PtS2, sheet by DFT-PBEsol => average in-plane Young's modulus Y2D 82.86 N/m
S2 Zr1, 2D sheet by SevenNet-l3i5 (machine-learned potential) => average in-plane Young's modulus Y2D 61.70 N/m
ordered W0.5Mo0.5Te2, 2D sheet by DFT-PBE => average in-plane Young's modulus Y2D 82.92 N/m
Bi2Te3, sheet by DFT-PBEsol => average in-plane Young's modulus Y2D 52.30 N/m
MoTe2, sheet by revPBE => average in-plane Young's modulus Y2D 75.74 N/m
HfSe2, sheet by DFT-PBE => average in-plane Young's modulus Y2D 66.40 N/m
Hf1 S2, 2D sheet by PET-OMAD-S (machine-learned potential) => average in-plane Young's modulus Y2D 70.57 N/m
Se1 Te1 W1, 2D sheet by DFT (LDA) => average in-plane Young's modulus Y2D 116.0 N/m
ordered W0.5Mo0.5Se2, 2D sheet by PET-OMAD-S (machine-learned potential) => average in-plane Young's modulus Y2D 109.0 N/m
Mo1 S2, 2D sheet by DFT-PBEsol => average in-plane Young's modulus Y2D 134.2 N/m
Mo1 Se1 Te1, 2D sheet by PET-OMAD-S (machine-learned potential) => average in-plane Young's modulus Y2D 96.25 N/m
S1 Sn1, 2D sheet by PET-OMat-S (machine-learned potential) => average in-plane Young's modulus Y2D 24.50 N/m
S2 Ta1, 2D sheet by PET-OMat-S (machine-learned potential) => average in-plane Young's modulus Y2D 84.91 N/m
InGaTe2, sheet by revPBE => average in-plane Young's modulus Y2D 43.93 N/m
S2 Sn1, 2D sheet by optB88-vdW => average in-plane Young's modulus Y2D 64.66 N/m
Se2 Sn1, 2D sheet by DFT-PBE => average in-plane Young's modulus Y2D 55.44 N/m